Simulation summary

Formula  Symmetry  Theory  Result
monoclinic ScNa4SbO6  C2, monoclinic  r2SCAN  V_zz(Sc) 2.28 ×10²¹ V/m²; (V_xx − V_yy)/V_zz at the Sc site 0.06; Sc quadrupolar coupling constant C_Q (absolute value) 12.1 MHz; highest Sc NQR frequency 2.59 MHz; V_zz(Sb) -1.50 ×10²¹ V/m²; (V_xx − V_yy)/V_zz at the Sb site 0.53
tetragonal Sn12CaSr3  P4/mmm, tetragonal  r2SCAN  K_0 46 GPa
tetragonal AlY2LaO  P4/mmm, tetragonal  r2SCAN  bare conduction-electron plasma energy E_p 3.96 eV; lowest-energy plasmon 8.80 eV; −ε_1/ε_2 at 633 nm 0.41; solar-weighted absorptance of an optically thick sample 44 %; luminous transmittance T_lum for a 10 nm thin film 26 %; hyperbolic bandwidth 0.00 eV
monoclinic GaSr3Sb  C2/m, monoclinic  r²SCAN+rVV10  ΔH_f -0.74 eV atom⁻¹